Computed values

Y-Mg-Al-In compound Y6Mg2AlIn3 (I4mm, no. 107), at the lattice parameters of Y6Zn2AlIn3 | r2SCAN+SOC | density of states N(E) averaged over approximately EF ± 0.4 eV: 0.568 states/eV per atom
Cu2AgNi3O6 (copper silver nickel oxide) (C2/m, no. 12) | PBEsol+SOC | density of states N(E) averaged over approximately EF ± 0.4 eV: 0.465 states/eV per atom | maximum site-projected spin moment: 1.210 μ_B | largest single-atom μ_orb (magnitude): 0.102 μ_B
Ba-Ca-Sn-Bi compound BaCaSnBi (Pmmm, no. 47) | PBEsol+D3 | density of states N(E) averaged over approximately EF ± 0.4 eV: 0.534 states/eV per atom
TaSn2 (I4/mcm) | DFT-HSE06 | density of states N(E) averaged over approximately EF ± 0.4 eV: 0.451 states/eV per atom
CaMgScWO6 (Cm, no. 8) | r2SCAN+D3(BJ)-ATM | density of states N(E) averaged over approximately EF ± 0.4 eV: 0.424 states/eV per atom | ΔH_mix relative to Ca2ScWO6 (C2/m) and Mg2ScWO6 (C2/m): 16.61 meV atom⁻¹
Y6P3TeSe2 (C2/m), on the lattice of Sc6P3TeSe2 | DFT-r2SCAN | density of states N(E) averaged over approximately EF ± 0.4 eV: 0.286 states/eV per atom
ordered Zr1.5Ti0.5N (Amm2, no. 38) | TM | density of states N(E) averaged over approximately EF ± 0.4 eV: 0.521 states/eV per atom | ΔH_mix relative to Zr2N (Pnnm) and Ti2N (Pnnm): 33.81 meV atom⁻¹
PtNiCuRu (Pmmm) | vdW-DF3-opt1 | density of states N(E) averaged over approximately EF ± 0.4 eV: 1.499 states/eV per atom
La4O (Pm-3m) | DFT-r2SCAN | density of states N(E) averaged over approximately EF ± 0.4 eV: 1.077 states/eV per atom
AlInGa2N2As2 (Pm, no. 6) | rMS-RPBEl | density of states N(E) averaged over approximately EF ± 0.4 eV: 0.038 states/eV per atom
Hf4SnPbAs6 (I-42m), +0.8% biaxial strain in the (100) plane | DFT-PBEsol (remark: doubtful) | density of states N(E) averaged over approximately EF ± 0.4 eV: 0.401 states/eV per atom
Fe-Pt-Ni compound Fe3Pt2Ni (P4/mmm, no. 123) | DFT-PBEsol | density of states N(E) averaged over approximately EF ± 0.4 eV: 0.826 states/eV per atom | spin polarization near the Fermi level: -39.20 % | largest normal-mode wavenumber at the simulation cell's Brillouin-zone center: 279.6 cm-1 | maximum site-projected spin moment: 2.828 μ_B
B2 CoAl (Pm-3m, no. 221) | DFT-r2SCAN | density of states N(E) averaged over approximately EF ± 0.4 eV: 0.459 states/eV per atom | largest normal-mode wavenumber at the simulation cell's Brillouin-zone center: 404.7 cm-1
Ta-Nb-Ru compound TaNbRu (Fmm2, no. 42) | rev-vdW-DF2 | density of states N(E) averaged over approximately EF ± 0.4 eV: 0.885 states/eV per atom
TaNbW8Mo2 (P-1) | DFT-HSE06 | density of states N(E) averaged over approximately EF ± 0.4 eV: 0.308 states/eV per atom
Ga2Al3BN2As4 (Cm) | DFT-r2SCAN | density of states N(E) averaged over approximately EF ± 0.4 eV: 0.066 states/eV per atom
Mg10GdY (C2/m) | HSE03 | density of states N(E) averaged over approximately EF ± 0.4 eV: 0.500 states/eV per atom | spin polarization near the Fermi level: -1.02 % | maximum site-projected spin moment: 7.544 μ_B
Mo-Pd-Ir compound MoPd2Ir (Cmcm, no. 63) | DFT (LDA) | density of states N(E) averaged over approximately EF ± 0.4 eV: 0.810 states/eV per atom | ΔH_mix relative to MoIr3 (P63/mmc) and MoPd3 (P63/mmc): 46.78 meV atom⁻¹
Zr4TiMoN6 (P3m1) | DFT-PBEsol | density of states N(E) averaged over approximately EF ± 0.4 eV: 0.435 states/eV per atom | VRH shear modulus G: 142.5 GPa | Young's modulus (Voigt–Reuss–Hill average): 366.2 GPa | C11: 446.3 GPa | C12: 184.7 GPa | C13: 215.3 GPa
ordered PdIn0.5Ga0.5 (Cmmm, no. 65) | DFT-HSE06 | density of states N(E) averaged over approximately EF ± 0.4 eV: 0.274 states/eV per atom | largest normal-mode wavenumber at the simulation cell's Brillouin-zone center: 185.4 cm-1
HfWTiN3 (hafnium tungsten titanium nitride) (P-3m1, no. 164) | DFT (LDA) | density of states N(E) averaged over approximately EF ± 0.4 eV: 0.458 states/eV per atom
NaCl-type ScS | LAK | density of states N(E) averaged over approximately EF ± 0.4 eV: 0.516 states/eV per atom
Mg4Pd6SbAs (C2/m, no. 12) | DFT-PBEsol | density of states N(E) averaged over approximately EF ± 0.4 eV: 0.350 states/eV per atom | VRH shear modulus G: 34.43 GPa | Young's modulus (Voigt–Reuss–Hill average): 94.20 GPa | largest normal-mode wavenumber at the simulation cell's Brillouin-zone center: 290.7 cm-1 | ΔH_mix relative to Mg2Pd3Sb (P-3m1) and Mg2Pd3As (P-3m1): 0.141 meV atom⁻¹ | VRH Poisson's ratio: 0.368
LaCoGe (P4/nmm) | PBEsol+SOC | density of states N(E) averaged over approximately EF ± 0.4 eV: 0.903 states/eV per atom | maximum site-projected spin moment: 0.702 μ_B | largest single-atom μ_orb (magnitude): 0.043 μ_B